DFT results

Formula & Space group & Method & Remark & Energy of mixing from PtS2 and PtTe2 in the P-3m1 structure [meV/atom] \\
\hline
Pt2Te3S & No. 164 & rVV10 & doubtful: the cell and its end members may not have kept one structure & 50.06 \\